Simulation summary

transition-state theory with Eckart tunneling on ωB97M-V//ωB97X-D3(BJ) run on homogeneous gas-phase protolytic reaction between TiBr4 and HI producing TiBr3I and HBr (remark: this method missed its lab check on rates) finished: log10 of the rate constant in cm³ molecule⁻¹ s⁻¹ (100 °C, high-pressure limit) = -23.0, log10 of the rate constant in cm³ molecule⁻¹ s⁻¹ (200 °C, high-pressure limit) = -20.7, log10 of the rate constant in cm³ molecule⁻¹ s⁻¹ (300 °C, high-pressure limit) = -19.1, log10 of the rate constant in cm³ molecule⁻¹ s⁻¹ (400 °C, high-pressure limit) = -18.0
r²SCAN on HSE06 geometries run on alpha-quartz silicon(IV) oxide, Ag_Si center, charge 0, spin 1/2, about C2 symmetry, nucleus: Ag with 4 O at 1.89 to 2.05 Å, part of the defect, 2.05 Å from the atom with the most spin (remark: HSE06, which gave the structure, may spread the hole too far) finished: net spin on the atom (in its Voronoi cell) = 0.199 electrons
RPBE//r²SCAN+rVV10 run on initially bare Mo(100), after adsorbing 15.2 Cl per nm², reaction Cl(g) → Cl(surface), 0.79 nm² cell (remark: r2SCAN+rVV10 missed its lab check; a rebuilt layer, which a real surface needn't reach; r2SCAN+rVV10's magnetism here may be an artefact) finished: mean reaction energy (from zero up to this coverage) = -3.01 eV
r²SCAN run on amorphous In-Ga-Zn oxide (In:Ga:Zn = 5:1:3), O atom (bonded to 3 In; to 4 In without the defect; 2.72 Å from the defect) at an O vacancy (charge +2; the missing O was bonded to 3 In and 1 Zn; nearest metals In at 2.3 Å, In at 2.7 Å, Zn at 2.7 Å, In at 2.8 Å and In at 3.4 Å) (remark: not checked against measurements; a learned potential made the glass; includes a lasting rearrangement of the glass; without the cell's charged background, about 0.2 eV higher per unit of positive charge; with the core hole its sign may differ) finished: initial-state O 1s binding-energy shift (relative to its element's mean in the defect-free film) = -0.18 eV, initial-state O 1s binding-energy shift (relative to the same atom without the defect) = 0.42 eV
GGA-PBEsol run on supported Cu_4 cluster on Ru(0001) with a quarter-monolayer (2×2) adlayer of hcp-site O, lowest form found, unreacted with the surface (remark: the same calculation in r2SCAN+rVV10 missed its lab check; rests on an intact structure that is metastable against reacting with the surface) finished: binding energy per atom against isolated adatoms (positive if bound) = 0.33 eV, energy to detach one atom as an isolated adatom = 0.46 eV, energy per atom relative to the bulk metal = 0.59 eV, binding energy per atom against free atoms (positive if bound) = 3.49 eV, energy to split into adsorbed clusters of 2 and 2 atoms = 0.80 eV
r²SCAN+rVV10 run on NaCl-type MgO–CaO superlattice with (110) orientation, 1 and 1 cation planes in turn, stress-free, space group P4/mmm (remark: not checked against measurements) finished: share of O in the valence band edge = 0.97, share of Mg in the conduction band edge = 0.44, share of O in the conduction band edge = 0.37, share of Ca in the conduction band edge = 0.18
r²SCAN-D4/SMD//B3LYP-D4 with no outer waters run on the aqueous half-reaction [WO(OH)4(H2O)]⁻ + H⁺ + e⁻ ⇌ [W(OH)5(H2O)]⁻ (remark: the same calculation in ωB97M-V/SMD missed its lab check; the method's mean absolute error on like measurements is 0.26 V) finished: standard reduction potential vs SHE = -1.51 V
harmonic transition-state theory on rev-vdW-DF2 run on dissociation of adsorbed CH3CHCH3 into CH3CCH3* and H* on Al-terminated Al3Ti(110) (remark: this method missed its lab check on barriers) finished: log10 of the forward rate constant in s⁻¹ (200 °C) = -0.5, log10 of the forward rate constant in s⁻¹ (300 °C) = 1.8, log10 of the forward rate constant in s⁻¹ (400 °C) = 3.5, log10 of the backward rate constant in s⁻¹ (300 °C, per site at unit coverages) = 5.2
r²SCAN run on zinc-blende GaAs (F-43m), N on As's site next to a vacancy of As, charge +1, atom: As with 4 Ga at 2.45 to 2.51 Å, 3.9 Å from the defect finished: Bader charge of As (ground state) = -0.66 e, change in the Bader charge of As (from the perfect crystal) = 0.01 e
r²SCAN+rVV10 run on HfO2:(Sc,Ta) in the polar Pca2₁ phase, on 3.12% and 3.12% of cation sites respectively, stress-free, one quasi-random Hf30ScTaO64 cell, lowest unconstrained path found for polarization reversal in 32 formula units (remark: not checked against measurements) finished: switching barrier = 58.7 meV per formula unit
r²SCAN+rVV10 run on clean GaN (11-20) facet, reaction Zn (adatom) + Ga (top layer) → Zn (top layer) + Ga (adatom) (incorporation of an adatom), 1.14 nm² cell (remark: not checked against measurements) finished: incorporation energy (negative if favourable) = 0.30 eV
r²SCAN+rVV10 run on BPSG (Si28B6P4O75 model, Si:B:P = 14:3:2), one CO2 molecule, at one cell's bottleneck, in a ring of 6 Si, 2 B and 8 O atoms, centred 2.46 Å from the nearest atom of the undisturbed glass, closest contact O to O 2.51 Å, at the transition state (remark: the glass is a bond-switching model) finished: Bader charge of the molecule = -0.05 e, longest bond length in the molecule = 1.162 Å, largest displacement of an atom of the glass = 0.75 Å, strain energy of the glass = 0.44 eV
DFT-LDA run on antipolar orthorhombic (Pbca) HfO2 with Ni on 3.12% of the cation sites and compensating vacancies on 1.56% of the O sites, stress-free, one quasi-random Hf31NiO63 cell (remark: not checked against measurements) finished: energy relative to the polar Pca21 phase = -9.7 meV per formula unit
r²SCAN-D4//ωB97X-D3(BJ) run on gas-phase dissociative electron attachment e⁻ + InMe3(OMe2) → InMe2(OMe2)⁻ (as loosely held pieces) + CH3 (remark: not checked against measurements) finished: thermochemical threshold energy at 0 K = 1.57 eV
HSE run on regular Si-Si bond near the SiO2/strained-Si0.5Ge0.5(001) interface (lattice-matched in plane to Si), 1.6 Å into the Si0.5Ge0.5 from interface 1, total charge +1, reaction: Si-H-Si → Si-Si + H on a nearby anion (remark: one path at one site in one model; not checked against measurements) finished: forward barrier = 1.48 eV
PBEsol (partly with r²SCAN force constants) + T-matrix and Boltzmann transport run on diamond cubic Si (Fd-3m), C on Si's site, neutral, 1e20 defects/cm³ (remark: the same calculation in r2SCAN missed its lab check) finished: mean phonon-defect scattering rate (1 THz) = 0.029 ns⁻¹, mean phonon-defect scattering rate (1.5 THz) = 0.17 ns⁻¹, mean phonon-defect scattering rate (2 THz) = 0.66 ns⁻¹, mean phonon-defect scattering rate (3 THz) = 11 ns⁻¹, mean phonon-defect scattering rate (4 THz) = 60 ns⁻¹, mean phonon-defect scattering rate (6 THz) = 130 ns⁻¹
scalar-relativistic CCSD(T) run on isolated neutral Ne–Fe diatomic system, lowest electronic state found, relative to the separate atoms (remark: not checked against measurements) finished: interaction energy (1.6 Å apart) = 3.114 eV, interaction energy (1.8 Å apart) = 1.566 eV, interaction energy (2 Å apart) = 0.914 eV, interaction energy (2.2 Å apart) = 0.578 eV, interaction energy (2.4 Å apart) = 0.360 eV, interaction energy (2.6 Å apart) = 0.218 eV
scalar-relativistic r²SCAN run on isolated neutral K–Cd diatomic system, lowest electronic state found, spin-unrestricted finished: net number of unpaired spins (3.5 Å apart) = 1
r²SCAN run on diamond-structure Si (Fd-3m) in which Te replaces 1.56% of the atoms (N_Te = 7.7×10²⁰ cm⁻³), periodic array of neutral dopants, at the undoped r2SCAN lattice, no spin-orbit coupling (remark: the same calculation in HSE06 missed its lab check; the band is ill-defined at some k-points; the mass is rough, as the band is strongly mixed) finished: optical effective mass of the electrons = 0.383 m_e, unscreened plasma energy = 2.36 eV
RPBE run on moly disilicide (I4/mmm, No. 139), Re_Si center finished: local magnetic moment of the Re defect atom along the cell's = 0.78 μB
ωB97M-V//ωB97X-D3(BJ) run on gaseous RuI⁺, cation of: ruthenium monoiodide finished: ground-state spin multiplicity = 5
PBE0-D3(BJ) on r²SCAN+rVV10 geometries run on amorphous TiO2 network, one He atom, at one cell's bottleneck, in a ring of 6 Ti and 6 O atoms, centred 1.34 Å from the nearest atom of the undisturbed glass, closest contact He to O 2.02 Å (remark: not checked against measurements; a learned potential made the glass; bonds of the glass change) finished: barrier to permeation (highest point of the easiest path through the glass, relative to the free gas) = 1.40 eV, barrier to diffusion (highest point of the easiest path through the glass, relative to the lowest site) = 1.29 eV
r²SCAN+rVV10 run on hydrogen-terminated germanium (111) with one Ge-H bond per top-layer atom, etch step (*Ge)3GeH + H2O(g) → (*Ge)3Ge(OH) + H2(g) (H2O replacing H), 1.25 nm² cell (remark: not checked against measurements) finished: adsorption energy before reaction (negative if bound) = -0.13 eV, reaction energy (from the separated reactants to the separated products) = -0.03 eV, reaction energy (from the separated reactants to the adsorbed products, before desorption) = -0.07 eV, desorption energy of the gaseous product = 0.04 eV
RPBE//rev-vdW-DF2 run on Al/Rh-terminated RhAl(110) with adsorbed Rh(CH3)(PF3)2 (remark: the same calculation in rev-vdW-DF2 missed its lab check) finished: formation energy (against Rh(s), CH4(g), HF(g), PH3(g) and H2(g)) = -2.13 eV